First-principles data

When the reaction O-H* + Hf(NMe2)4 → O-Hf(NMe2)3* + HNMe2 (Hf(NMe2)4 = tetrakis(dimethylamido)hafnium) at a full inhibitor layer of pinacolborane (bound by HBpin + H* → BC6H12O2* + H2; 3.3 per nm²) on amorphous HfO2 with 6.7 OH per nm² (1.19 nm² cell) is calculated with optB88-vdW//r²SCAN+rVV10 (remark: not checked against measurements; from a constrained structure, not a true saddle; one patch of a glass that a learned potential made), the ΔE‡ relative to the separated reactants is 5.78 eV, the activation energy from the adsorbed state is 6.72 eV and the change in transition-state energy due to the inhibitor (inhibited − uninhibited, most favorable site on each) is 7.80 eV.

When the reaction Ru(acac)2* + H2 → RuH(acac)* + Hacac on AlN(0001), with NH2 on three in four of the top Al atoms and NH3 on the rest, carrying the product of N-H* + Ru(acac)3 → N-Ru(acac)2* + Hacac (surface cell area 1.00 nm², p = 10 Pa) is calculated with transition-state theory on optB88-vdW//r²SCAN+rVV10 (remark: not checked against measurements; a lower path may exist; the polar slab has an unscreened field; the precursor's own reaction is doubtful), the base-10 logarithm of the per-site net rate in s⁻¹ at 150 °C, assuming no competing reactions is -9.6, the base-10 logarithm of the per-site net rate in s⁻¹ at 250 °C, assuming no competing reactions is -7.3, the base-10 logarithm of the per-site net rate in s⁻¹ at 350 °C, assuming no competing reactions is -5.8 and the base-10 logarithm of the per-site net rate in s⁻¹ at 450 °C, assuming no competing reactions is -4.7.

We ran transition-state theory on HSE06-D3(BJ)//r²SCAN+rVV10 on the reaction Ru(C6H6)(chd·H)* + H2 → RuH(C6H6)* + chd·H2 on amorphous TiO2 with 4.1 OH per nm², carrying the product of O-H* + Ru(C6H6)(chd) → O-Ru(C6H6)(chd·H)* (1.46 nm² cell, gas at 10 Pa) (remark: not checked against measurements; a lower path may exist; one patch of a glass that a learned potential made) and found that its base-10 logarithm of the per-site net rate in s⁻¹ at 150 °C, assuming no competing reactions is -7.0, its base-10 logarithm of the per-site net rate in s⁻¹ at 250 °C, assuming no competing reactions is -4.7, its base-10 logarithm of the per-site net rate in s⁻¹ at 350 °C, assuming no competing reactions is -3.1 and its base-10 logarithm of the per-site net rate in s⁻¹ at 450 °C, assuming no competing reactions is -2.0.

When the reaction MoOCl4* + H2 → MoHOCl3* + HCl on amorphous MoO3 with 4.1 OH per nm² (a model of molybdenum's native oxide), carrying the product of O-H* + MoCl5 → O-MoCl4* + HCl (with that O pulled off the surface) (supercell area of 1.46 nm²) is calculated with optB88-vdW//r²SCAN+rVV10 (remark: not checked against measurements; an approximate top, which may be no true saddle; one patch of a glass that a learned potential made; the precursor's own reaction is doubtful), the ΔE‡ relative to the separated reactants is 1.31 eV.

We ran transition-state theory on rev-vdW-DF2//r²SCAN+rVV10 on the reaction C6H17N2Si* → CH2* + C5H15N2Si* at a full inhibitor layer of bis(dimethylamino)dimethylsilane (bound by SiMe2(NMe2)2 → SiC6H17N2* + ½ H2; 2.0 per nm²) on clean Mo(110) surface (supercell area of 1.54 nm²) (remark: r2SCAN+rVV10 missed its lab check on layers' densities and losses; faster ways of decomposing weren't searched; the product can fall back, so it assumes a further step that takes 1 s; the products may lie far above their lowest places; with estimated vibrations) and found that its base-10 logarithm of the per-site net rate in s⁻¹ at 150 °C, assuming no competing reactions is 3.8, its base-10 logarithm of the per-site net rate in s⁻¹ at 250 °C, assuming no competing reactions is 2.9, its base-10 logarithm of the per-site net rate in s⁻¹ at 350 °C, assuming no competing reactions is 2.3 and its base-10 logarithm of the per-site net rate in s⁻¹ at 450 °C, assuming no competing reactions is 1.9.

When MoO2Cl2 adsorbed on a full inhibitor layer of (dimethylamino)dimethyl(octyl)silane (bound by SiMe2(nOct)(NMe2) + H* → SiC10H23* + C2H7N; 2.7 per nm²) on amorphous Al<sub>2</sub>O<sub>3</sub> with 7.2 OH/nm² (supercell area of 1.11 nm²) is calculated with r²SCAN+rVV10 (remark: not checked against measurements; one patch of a glass that a learned potential made; the slab has a lower form), the ΔE<sub>ads</sub> for the molecularly adsorbed state (negative = stable) is -0.63 eV.

When H2 adsorbed on a full inhibitor layer of trimethoxy(propyl)silane (bound by Si(nPr)(OMe)3 + H* → SiC5H13O2* + CH4O; 2.0 per nm²) on amorphous WO3 with 4.1 OH per nm² (a model of tungsten's native oxide) (1.46 nm² cell) is calculated with transition-state theory on optB88-vdW//r²SCAN+rVV10 (remark: r2SCAN+rVV10 missed its lab check on layers' densities and losses; one patch of a glass that a learned potential made), the log10 of the rate coefficient for molecular desorption in s⁻¹ at 150 °C is 12.6, the log10 of the rate coefficient for molecular desorption in s⁻¹ at 250 °C is 12.6, the log10 of the rate coefficient for molecular desorption in s⁻¹ at 350 °C is 12.6 and the log10 of the rate coefficient for molecular desorption in s⁻¹ at 450 °C is 12.6.

When the reaction HfCp2Me2 → Hf(C5H5)Me2* + C5H5* (HfCp2Me2 = bis(cyclopentadienyl)dimethylhafnium) at a full inhibitor layer of 3-hexyne (bound by hexyne → C6H9* + ½ H2; 3.2 per nm²) on clean Ru(0001) surface (supercell area of 1.57 nm²) is calculated with optB88-vdW//r²SCAN+rVV10 (remark: not checked against measurements; from a constrained structure, not a true saddle), the ΔE‡ relative to the separated reactants is 3.37 eV and the activation energy from the adsorbed state is 4.19 eV.